Calculated properties

Sn<sub>3</sub>SiGe<sub>4</sub> (Amm2), neutral germanium-on-silicon antisite defect (Ge<sub>Si</sub>), 32 atoms per supercell; r2SCAN+D3(BJ); density of states within about 0.4 eV of the Fermi energy 0.069 states/eV per atom
Sc<sub>2</sub>S (P6<sub>3</sub>mc), chlorine atom occupying a sulfur lattice site (Cl<sub>S</sub>), 1 of 8 replaced; WC (remark: doubtful: the average over energy may be far from the value at the Fermi level itself, and can even change the other way); density of states within about 0.4 eV of the Fermi energy 0.988 states/eV per atom
La4In2O (I4/mmm), neutral La vacancy (next to 2 O), 35-atom cell; HSE06; density of states within about 0.4 eV of the Fermi energy 0.570 states/eV per atom
TaW<sub>2</sub>Mo<sub>2</sub>Si<sub>10</sub> (I4/mmm), tin atom occupying a silicon lattice site (Sn<sub>Si</sub>) (next to 5 Si, 1 Ta and 4 W), 10% Sn doping; PBEsol; density of states within about 0.4 eV of the Fermi energy 0.207 states/eV per atom
Co<sub>2</sub>AgCu<sub>2</sub>Al<sub>5</sub> (Cm), neutral missing aluminum atom (v<sub>Al</sub>) (6-fold site), 30 atoms per supercell; HISS (remark: doubtful: the average over energy may be far from the value at the Fermi level itself, and can even change the other way); density of states within about 0.4 eV of the Fermi energy 0.254 states/eV per atom
η-Mn<sub>3</sub>N<sub>2</sub>, platinum atom occupying a manganese lattice site (Pt<sub>Mn</sub>) (5-fold site), 1 of 24 replaced; r2SCAN; density of states within about 0.4 eV of the Fermi energy 0.272 states/eV per atom; spin polarization ratio near the Fermi energy 14.66 %; total magnetic moment per cell 5.083 Bohr magnetons; highest spin magnetic moment among all atomic sites 3.884 Bohr magnetons
MgSc2RuC (P4/mmm), neutral Mg interstitial, 30-atom cell; r2SCAN; density of states within about 0.4 eV of the Fermi energy 0.422 states/eV per atom
BaAuZnIn (R3m), germanium atom occupying an indium lattice site (Ge<sub>In</sub>), 1 of 8 replaced; r2SCAN+SOC; density of states within about 0.4 eV of the Fermi energy 0.608 states/eV per atom
MgMnPd14 (P4/mmm), neutral Pd vacancy (site 5 of 5), 32-atom cell; PBEsol; density of states within about 0.4 eV of the Fermi energy 1.238 states/eV per atom; spin polarization ratio near the Fermi energy 4.59 %; highest spin magnetic moment among all atomic sites 3.960 Bohr magnetons
Al<sub>4</sub>HfZr<sub>2</sub>C<sub>6</sub> (R3m), cadmium atom occupying an aluminum lattice site (Cd<sub>Al</sub>) (site 2 of 4), 1 of 16 replaced; r2SCAN; density of states within about 0.4 eV of the Fermi energy 0.163 states/eV per atom
Ti2Te (I4/mmm), neutral Ti vacancy, 27-atom cell; HSE06; density of states within about 0.4 eV of the Fermi energy 0.549 states/eV per atom
Ba<sub>2</sub>ScP<sub>2</sub> (C2/c), neutral interstitial nitrogen atom (N<sub>i</sub>), 30 atoms per supercell; HSE06; density of states within about 0.4 eV of the Fermi energy 0.480 states/eV per atom
D019 MoIr<sub>3</sub>, chromium atom occupying a molybdenum lattice site (Cr<sub>Mo</sub>), 1 of 6 replaced; HSE06; density of states within about 0.4 eV of the Fermi energy 0.503 states/eV per atom
La3PdAl3Si2 (P31m), neutral N interstitial, 27-atom cell; PBEsol; density of states within about 0.4 eV of the Fermi energy 0.457 states/eV per atom
Sc3PtGa2Al3 (P-62m), Zr substituting for Sc, 1 in 9; r2SCAN; density of states within about 0.4 eV of the Fermi energy 0.283 states/eV per atom
YNbN<sub>2</sub> (Pnma), neutral missing nitrogen atom (v<sub>N</sub>) (next to 3 Nb and 3 Y), 32 atoms per supercell; r2SCAN; density of states within about 0.4 eV of the Fermi energy 0.313 states/eV per atom
Ti2AlN (P63/mmc), Ta substituting for Al, 1 in 8; AM05; density of states within about 0.4 eV of the Fermi energy 0.532 states/eV per atom
FePd<sub>7</sub> (Fm-3m), neutral interstitial nitrogen atom (N<sub>i</sub>), 32 atoms per supercell; r2SCAN; density of states within about 0.4 eV of the Fermi energy 0.995 states/eV per atom; spin polarization ratio near the Fermi energy -38.64 %; total magnetic moment per cell 21.6 Bohr magnetons; highest spin magnetic moment among all atomic sites 3.637 Bohr magnetons
Si8CGe7 (Pm), Sn substituting for Si (site 3 of 8), 1 in 16; LDA; density of states within about 0.4 eV of the Fermi energy 0.092 states/eV per atom
Mg7Sb (P-6m2); AM05 (remark: doubtful); density of states within about 0.4 eV of the Fermi energy 0.427 states/eV per atom
Nb<sub>8</sub>CN<sub>4</sub> (P4/mmm); HSE06; density of states within about 0.4 eV of the Fermi energy 0.439 states/eV per atom
Hf<sub>2</sub>ZnC (P6<sub>3</sub>/mmc), phosphorus atom occupying a carbon lattice site (P<sub>C</sub>), 1 of 8 replaced; r2SCAN; density of states within about 0.4 eV of the Fermi energy 0.522 states/eV per atom
MgYNi<sub>4</sub> (F-43m), neutral missing magnesium atom (v<sub>Mg</sub>), 24 atoms per supercell; mBEEF; density of states within about 0.4 eV of the Fermi energy 0.806 states/eV per atom
TaV<sub>2</sub>Fe<sub>3</sub> (P4/mmm), neutral missing tantalum atom (Va<sub>Ta</sub>), 24 atoms per supercell; r2SCAN (remark: doubtful); density of states within about 0.4 eV of the Fermi energy 0.881 states/eV per atom; spin polarization ratio near the Fermi energy 12.82 %; total magnetic moment per cell 10.77 Bohr magnetons; highest spin magnetic moment among all atomic sites 2.092 Bohr magnetons
MgHf2In3 (P4/mmm), Hg substituting for In (next to 4 Hf, 4 In and 4 Mg), 16.7% Hg; r2SCAN; density of states within about 0.4 eV of the Fermi energy 0.479 states/eV per atom
trigonal tungsten titanium molybdenum sulfide (WTiMo2S8) (P3m1), neutral S vacancy (V_S) (site 7 of 8), supercell of 36 atoms; optB88-vdW; density of states within about 0.4 eV of the Fermi energy 0.215 states/eV per atom
Mg<sub>2</sub>RuGa<sub>3</sub> (R-3m), zinc atom occupying a gallium lattice site (Zn<sub>Ga</sub>), 1 of 12 replaced; HSE06; density of states within about 0.4 eV of the Fermi energy 0.319 states/eV per atom
TaIr<sub>8</sub>Al<sub>27</sub> (R3m), distant pair; TM; density of states within about 0.4 eV of the Fermi energy 0.205 states/eV per atom
NbMoPt<sub>14</sub> (P4/mmm), neutral interstitial nitrogen atom (N<sub>i</sub>), 32 atoms per supercell; r2SCAN; density of states within about 0.4 eV of the Fermi energy 0.778 states/eV per atom
ZrCu4Al (F-43m), Cd substituting for Al, 12.5% Cd; PBEsol; density of states within about 0.4 eV of the Fermi energy 0.524 states/eV per atom
Ta<sub>3</sub>ZnC<sub>2</sub> (P6<sub>3</sub>/mmc), boron atom occupying a carbon lattice site (B<sub>C</sub>), 1 of 16 replaced; r2SCAN; density of states within about 0.4 eV of the Fermi energy 0.355 states/eV per atom
Ni<sub>4</sub>PdGa<sub>3</sub> (P4/mmm); WC; density of states within about 0.4 eV of the Fermi energy 0.439 states/eV per atom